## ZrTi2Nb2N5(110) (I4mm, no. 107), 8.7 Å film
PBEsol results
N(E) within ~0.2 eV of EF: 0.423 states/eV per atom

## PdRuF6 (R-3)
HSE06 results
magnetic moment: 0.5 Bohr magnetons per atom

## Ba2SrIn2P4 (C2/m, no. 12)
MACE-MPA-0+D3(BJ) (machine-learned potential) results
B0: 47 GPa

## TaW3Se6Te2 (P-6m2, no. 187), V_Te^{0} defect, 36-atom cell
rev-vdW-DF2 results
N(E) within ~0.4 eV of EF: 0.234 states/eV per atom

## BeCdSn2As4(100) (I-4, no. 82), 14.5 Å film
r2SCAN results
CBM depth below vacuum: 3.9 eV

## Ir4Rh4Ni, (110) thin film, about 11 Å thick (on the ordered crystal's own axes), with Pd for the outermost Ir
HISS results
calculated band gap: 0.0 eV

## Ba2Y2Bi2S(100) (I4/mmm, no. 139), 7.7 Å film
HSE06 results
remark: doubtful: it includes the strain energy of another functional's geometry
surface energy: 0.6 J/m^2

## KGaH2(001) (Cmcm, no. 63), 4.5 Å film
LDA results
calculated band gap: 1.6 eV

## CaCoNi2Ga4 (R-3m), (11-20) surface, 8.0 Å film
r2SCAN results
surface energy: 1.3 J/m^2

## Cu2ZrS3 (P21/m, no. 11), 2D slab, 2 layers
r2SCAN+D3(BJ) results
remark: doubtful: the cells may differ in a second way, such as a distortion that only some of them made, so their differences needn't come from the stated change
energy of cleavage: 0.4 J/m^2

## CsNbCl6 (R-3m), Ta substituting for Nb, 1 in 4
r2SCAN+rVV10 results
calculated largest Eg near the Fermi energy: 2.323 eV
calculated energy gap between occupied and unoccupied states: 2.323 eV

## Sr2PdZnAl6 (R-3, no. 148), Pb_Al defect, 1 in 24
PET-MAD-S 1.6 (machine-learned potential) results
substitution energy: 0.6 eV

## Zr3CoBi (P21/m), (010) surface, 7.9 Å film
MACE-MPA-0 (machine-learned potential) results
surface energy: 1.3 J/m^2

## WMoGe2 (P-6m2, no. 187)
PBEsol results
elastic stiffness constant C13: 196.0 GPa
elastic stiffness constant C33: 348.1 GPa
elastic stiffness constant C44: 194.3 GPa
Poisson's ratio (Hill): 0.285
polycrystalline P-wave velocity: 5.493 km/s
transverse elastic wave velocity in the polycrystal: 3.011 km/s

## Ti3Ge (I4/mmm, no. 139)
HISS results
N(E) within ~0.4 eV of EF: 0.597 states/eV per atom

## Sr2In2O5, (100) thin film, about 14 Å thick (on the ordered crystal's own axes)
HSE06 results
calculated lowest direct bandgap: 3.190 eV

## RbSb (P212121), (001) surface, 12.7 Å film
HISS results
remark: doubtful: it includes the strain energy of another functional's geometry
surface energy: 0.2 J/m^2

## Ta2Pd9Te (P4/mmm, no. 123), O_i^{0} defect, 24-atom cell
r2SCAN results
max. displacement of host atoms: 0.472 angstrom

## Mo2AsP (P-6m2, no. 187), V_P^{0} defect, 36-atom cell
HISS results
N(E) within ~0.4 eV of EF: 0.419 states/eV per atom

## Ba8SiGeBr8 (P-1)
WC results
remark: doubtful: it includes the strain energy of another functional's geometry
ΔHf: -1.9 eV/atom

## Mg6GaO8 (Fm-3m, no. 225), V_Mg^{0} defect, 30-atom cell
r2SCAN-L results
N(E) within ~0.4 eV of EF: 0.764 states/eV per atom

## TlFeSe2 (C2/m), (100) surface, 10.3 Å film
LDA results
remark: not the ground state; doubtful
electron work function: 4.2 eV

## KAuO2(100) (Cmcm, no. 63), 8.7 Å film
r2SCAN+D4 results
calculated band gap: 1.5 eV

## Ta5Ru3 (P4/mmm, no. 123)
r2SCAN results
a-axis length: 3.171 angstrom
lattice parameter c: 12.96 angstrom
volumetric mass density: 15.39 g cm⁻³
mean nearest-neighbour distance: 2.745 angstrom
shortest interatomic distance: 2.740 angstrom

## Ba4N2F (R-3m), C substituting for N, 1 in 8
PBEsol results
substitution energy: 3.3 eV

## In3SbS6(010) (P21/m, no. 11), 3.8 Å film
HSE06 results
remark: doubtful: it includes the strain energy of another functional's geometry
surface energy: 0.2 J/m^2

## Pd2PtGe2(010) (Cmc21, no. 36), 6.8 Å film
MS-B86bl results
N(E) within ~0.2 eV of EF: 0.379 states/eV per atom

## ZrCoSi3 (Cmmm, no. 65)
PBEsol results
N(E) within ~0.2 eV of EF: 0.310 states/eV per atom
VRH shear modulus G: 98.80 GPa
Hill-averaged Young's modulus: 246.9 GPa
Poisson's ratio (Hill): 0.250
polycrystalline P-wave velocity: 7.468 km/s
transverse elastic wave velocity in the polycrystal: 4.314 km/s

## Ca3Pd2(101) (P4/mbm, no. 127), 14.5 Å film
vdW-DF-C09 results
electron work function: 2.2 eV

## Zr5TiN6 (P-3m1, no. 164)
HSE06 results
N(E) within ~0.4 eV of EF: 0.296 states/eV per atom

## Cs2Sn2O3 (R-3m, no. 166), Ba_Cs defect (site 2 of 2), 6.25% Ba
HSE06 results
calculated largest Eg near the Fermi energy: 1.507 eV
calculated energy gap between occupied and unoccupied states: 0.000 eV

## Co2NiPt3Cu8 (C2, no. 5)
PBEsol results
average distance d_avg from Pt to the 12 nearest atoms: 2.596 angstrom
average distance d_avg from Ni to the 12 nearest atoms: 2.562 angstrom